Computed values

compound, space group, system, method, calculated Eg^dir [eV]
ordered AlSb0.75As0.25, "P-43m, #215", -, DFT (PBE), 0.953
ZrSnO4, "C2, #5", -, HSE06@PBE, 4.380
Sr2SnZrO6, "P4/mmm, #123", -, PBE+U, 2.776
Bi2Te3, -, "sheet, +2.25% biaxial strain in its plane", HSE06+D4, 1.675
ordered Sn0.1Si0.9, "I-4m2, #119", -, PBE0, 1.497
ScAgSTe, "Pmm2, #25", -, r2SCAN meta-GGA, 0.604
MoSSe, P-6m2, -, r2SCAN meta-GGA, 0.933
NaLi3C2O6, C2/m, -, GLLB-SC, 8.165